First-principles data

Formula  Symmetry  System  Functional  Remark  Result
K2Ba2Ni3TeO12  P-3m1  -  r2SCAN+U  -  net spin moment 0.0 μB per atom
Lu12Zr10O42BP  Cm, #8  (10-1) slab  r²SCAN  -  surface energy σ 1.2 J m⁻²
N8O16P8BrF47  Cm, #8  spin polarization neglected  HSE06+D3  -  heat of formation -1.9 eV per atom
Os8Ti5Ge3  Pm-3m, #221  -  r²SCAN  -  net spin moment 0.0 μB per atom
Co3Zr2Si  R-3m, #166  -  r²SCAN  -  average vacancy-set energy 1.92 eV
PdAs2  Pnnm, #58  -  r2SCAN+rVV10  -  net spin moment 0.0 μB per atom
CuAgI2  I-42d, #122  (102) slab  r2SCAN+rVV10  -  ionisation energy 5.4 eV
Be3Cr2Si  P4332, #212  -  r²SCAN  -  heat of formation -0.2 eV per atom
Ga3Co4Ta  Pmmn, #59  -  r²SCAN  -  shear modulus 93 GPa; Young modulus 240 GPa
Li2SrSiO4  Ama2  -  r2SCAN+U, at the ground state's structure  -  estimated depth of the Ce³⁺ 5d level below the conduction band edge 1.38 eV
Bi2Ca2O7  Fd-3m, #227  -  r²SCAN  the magnetic order is undecided  largest atomic magnetic moment 0.11 μB; saturation magnetisation μ_0M_s 0.01 T; magnitude of the spin polarization at the Fermi level 83 %
Si2(CN2)N2  Aea2  -  r²SCAN  -  net spin moment 0.0 μB per atom
WTaC2  R-3m, #166  -  r²SCAN  -  V/N 11 Å3/atom
Zr2N3H2  R-3m, #166  -  r2SCAN+D4  -  mass density 5.15 g cm⁻³; signed distance to the hull of all other phases (positive above) 68 meV atom⁻¹; total DOS at the Fermi energy 0.15 per eV per atom
Al2Se3  Cc, #9  (010) slab  r²SCAN  -  surface energy σ 0.4 J m⁻²
Be2GeSiAs4  I-4  interstitial H  r2SCAN, against HSE06's band edges  -  donor CTL below the CB minimum 0.50 eV; acceptor level above the VBM 0.75 eV; depth of the deepest CTL from the closest band edge 0.50 eV; E_f(H_i⁺) at the VBM referenced to H2(g) 1.44 eV
Ca3Al22N24  P-3m1  -  r²SCAN  -  shear modulus 117 GPa; Young modulus 286 GPa
BiY3O6  Ia-3, #206  -  DD-RSH-CAM with spin-orbit coupling  -  theoretical energy gap 4.1 eV
Ge2Si  Pmma, #51  (001) slab  the study of adsorption in HSE06+D4 (starting from r2SCAN's structures)  -  S adsorption energy (HSE06+D4) -0.63 eV; HSE06+D4 adsorption energy difference (O minus S) 0.96 eV
Mn3Sc2Ge  Ama2, #40  -  r²SCAN  -  mass density 5.40 g cm⁻³; signed distance to the hull of all other phases (positive above) 67 meV atom⁻¹; cohesive energy E_c 3.97 eV per atom; total DOS at the Fermi energy 0.64 per eV per atom
Ti5Hf16BiO44  P1, #1  -  r²SCAN  -  V/N 11 Å3/atom
AlGaZnHf  Pmmm, #47  -  r²SCAN  -  heat of formation -0.4 eV per atom
Hf2KN3  I4/mmm, #139  -  r²SCAN  -  mass density 7.93 g cm⁻³; signed distance to the hull of all other phases (positive above) 10 meV atom⁻¹; cohesive energy E_c 6.26 eV per atom
RbCu2VSe2S2  Ama2  -  HSE  -  theoretical energy gap 1.9 eV
Tl2Cd3ZnO10B2  Pbam, #55  (101) slab  r²SCAN  may be polar  surface energy σ 0.8 J m⁻²
RhHg24Mg7Se32  P-43m, #215  -  r2SCAN+rVV10  -  mass density 7.02 g cm⁻³; signed distance to the hull of all other phases (positive above) 63 meV atom⁻¹; cohesive energy E_c 2.39 eV per atom; total DOS at the Fermi energy 0.01 per eV per atom
LiMgScNb6O11  P21/m  -  HSE  -  theoretical minimum direct energy gap 1.22 eV
Zr2Hf7RbN10  R-3m, #166  (0001) slab  r²SCAN  -  work function Φ 2.3 eV
TaV2O6  P1  -  r2SCAN+U  -  bulk modulus K 157 GPa
CaLiSb  Pnma, #62  -  r2SCAN+rVV10  -  V/N 24 Å3/atom
AgLiF6  R-3, #148  -  r2SCAN+rVV10  -  heat of formation -1.5 eV per atom
Mo6HfK8O24  P21/c, #14  -  r²SCAN  -  net spin moment 0.0 μB per atom